DFT results

| Crystal | Space group | Case | Functional | Remark | Result | observed |
|---|---|---|---|---|---|---|
| Cs₃Cl₂Br | No. 164 | - | HISS | - | computed band gap 6.2 eV | - |
| MgScGa | No. 194 | - | HSE12s | - | DOS within ~0.2 eV of EF 0.165 states/eV per atom | - |
| Ta8Nb2C5 | P-1 | Hf substituting for Ta (site 1 of 4), 1 in 16 | MS-PBEl | - | DOS within ~0.4 eV of EF 0.322 states/eV per atom | - |
| BaPtZn3 | Cmc21 | (010) surface, 6.0 Å film | PBEsol | - | computed band gap 0.0 eV | - |
| (112̄0) RhCu₃Al₆ surface | No. 156 | film thickness 8.3 Å | PBEsol | doubtful | DOS within ~0.2 eV of EF 0.303 states/eV per atom | - |
| chalcopyrite CdGeP₂ | No. 122 | Re atom occupying a Cd lattice site (ReCd), site fraction 1/10 | HSE06 | - | computed max. energy gap near EF 1.022 eV; computed energy gap between occupied and unoccupied states 0.000 eV | undoped CdGeP2 (chalcopyrite, I-42d): band gap 1.8 eV (298 K) |
| Y3AuAl3Si2 | P31m | neutral Si interstitial, 27-atom cell | r2SCAN | - | maximum atomic displacement in the host lattice 0.954 Å | - |
| Ba₃NF₃ | No. 11 | - | HSE06 | - | computed max. energy gap near EF 2.302 eV; computed energy gap between occupied and unoccupied states 2.302 eV | - |
| Fe25Ir2 | Immm | close pair | PBEsol | doubtful | shortest Ir–Ir distance 2.562 Å | - |
| Hg6SeTe5 | Pm | - | LDA | - | computed energy gap between occupied and unoccupied states 0.000 eV | - |
| Ta₃Sn | No. 123 | As atom occupying a Sn lattice site (AsSn), site fraction 1/8 | r2SCAN+rVV10 | - | DOS within ~0.4 eV of EF 0.644 states/eV per atom | - |
| La₆CoTe₂ | No. 157 | Ba atom occupying a La lattice site (BaLa) (13-fold site), site fraction 1/18 | PBEsol | - | DOS within ~0.4 eV of EF 1.043 states/eV per atom | - |